Simulation summary

| formula | symmetry | case | functional | remark | result |
|---|---|---|---|---|---|
| Al3BNP3 | Cm | (010) surface, 8.7 Å film | PBEsol | - | VBM depth below vacuum 5.2 eV |
| cubic CaGeO$_{3}$ perovskite | Pm-3m | - | AFQMC | - | cohesion energy 5.291 eV/atom |
| YLuS$_{3}$ (yttrium lutetium sulfide) | Cmcm | (110) face, slab thickness = 14.3 Å | mBEEF | - | calculated E$_{g}$^dir 1.758 eV |
| MnSn$_{4}$Te$_{2}$Se$_{3}$ | Cm | - | PBEsol | - | volume 27 Å³/atom |
| CeAgPb intermetallic | P6$_{3}$mc | (10-10) face, slab thickness = 4.2 Å | PET-OMat-S (machine-learned potential) | - | γ$_{surf}$ 0.2 J/m² |
| Pd$_{3}$CuIn$_{2}$ intermetallic | P4/mmm | (101) face, slab thickness = 9.2 Å | r2SCAN | - | γ$_{surf}$ 1.4 J/m² |
| Na$_{3}$Sr$_{3}$As$_{2}$Sb | P-62m | - | r2SCAN | - | reciprocal of the direction-averaged inverse hole effective mass 0.376 m_e |
| Mn$_{6}$Si$_{3}$Ge | R3m | - | PBEsol+DMFT | - | calculated band-gap energy 0.0 eV |
| Sc$_{4}$PtAu$_{3}$ intermetallic | Pmmm | neutral Sc vacancy (V$_{Sc}$) (next to 8 Au), vs. pure elements, 32 atoms/cell | PET-OMAD-S (machine-learned potential) | - | formation energy 1.9 eV |
| Mo$_{4}$Se$_{5}$Te$_{3}$ | P1 | Te-site P (P$_{Te}$) (site 1 of 3), substituted fraction x = 1/6 | r2SCAN+D3(BJ)-ATM | - | substitution energy 0.6 eV |
| FeCoP$_{4}$ (iron cobalt phosphide) | P2/m | neutral Fe vacancy (V$_{Fe}$), 24 atoms per supercell | PBEsol+DMFT | - | maximum long-time d-shell magnetic moment in the paramagnetic phase 0.193 μ_B; largest instantaneous d-shell magnetic moment 1.571 μ_B |
| C15 LaPt2 | Fd-3m | Ni substituting for Pt, 1 in 16 | HSE06 | - | average DOS within approximately ±0.4 eV of the Fermi level 0.366 states/eV per atom |
| alpha-MgAgSb | - | - | r2SCAN | - | average DOS within approximately ±0.4 eV of the Fermi level 0.065 states/eV per atom |
| Sr$_{2}$Pd$_{4}$CuGe$_{3}$ (strontium palladium copper germanide) | C222 | Pd-site Au (Au$_{Pd}$) (site 2 of 3), substituted fraction x = 1/12 | r2SCAN | - | lattice constant a 6.178 angstrom; lattice parameter b 6.197 angstrom; unit-cell parameter c 10.21 angstrom; average distance from the dopant site to its 4 nearest neighbors 2.601 angstrom; change in average atomic volume 0.579 % |
| La$_{2}$Pd$_{2}$O$_{5}$ (lanthanum palladium oxide) | P4$_{2}$/m | Pd-site In (In$_{Pd}$), substituted fraction x = 1/8 | PBEsol | doubtful: the moment doesn't fit the electron count, so bands are partly filled on this k-mesh | calculated widest band gap in the vicinity of the Fermi level 1.181 eV; calculated gap between the highest occupied and lowest unoccupied levels 0.000 eV |
| Ru2Si | - | (010) film, about 8 Å thick, with W for the outermost Ru | HSE12 | - | E$_{vac}$ − E$_{F}$ 4.6 eV |
| PdNi$_{2}$InSb (palladium nickel indium antimonide) | P3m1 | (11-20) face, slab thickness = 4.2 Å | HSE06 | doubtful | average DOS within approximately ±0.2 eV of the Fermi level 0.554 states/eV per atom |
| Sc2ZnN | Cmcm | (001) surface, 6.6 Å film | r2SCAN | - | E$_{vac}$ − E$_{F}$ 3.4 eV |
| Lu2AlGaC2 | Pm | - | PET-MAD-S 1.6 (machine-learned potential) | - | compression modulus 107 GPa |
| K$_{3}$WO$_{3}$F$_{3}$ | R3 | neutral K vacancy (V$_{K}$) (site 2 of 3), 30 atoms per supercell | r2SCAN | doubtful: the moment doesn't fit the electron count, so bands are partly filled on this k-mesh | total spin magnetic moment of the cell 0.799 μ_B; largest local spin magnetic moment μ$_{spin}$ 0.158 μ_B |
| Zr$_{3}$InC (zirconium indium carbide) | Pm-3m | neutral B interstitial defect (B$_{i}$), 40 atoms per supercell | PBEsol | - | average DOS within approximately ±0.4 eV of the Fermi level 0.504 states/eV per atom |
| Ag$_{7}$In$_{2}$Ga$_{2}$Sn intermetallic | Cmmm | Ag-site Pt (Pt$_{Ag}$) (next to 8 Ag and 4 Sn), substituted fraction x = 1/14 | BEEF-vdW | - | average DOS within approximately ±0.4 eV of the Fermi level 0.314 states/eV per atom |
| La$_{3}$Pt$_{8}$Zn intermetallic | Cm | neutral Pt antisite on the La site (Pt$_{La}$) (next to 1 La, 12 Pt and 3 Zn), 36 atoms per supercell | r2SCAN | - | average DOS within approximately ±0.4 eV of the Fermi level 0.465 states/eV per atom |
| PdZnIn$_{4}$ intermetallic | P4/mmm | (101) face, slab thickness = 14.8 Å | PBEsol | - | γ$_{surf}$ 0.7 J/m² |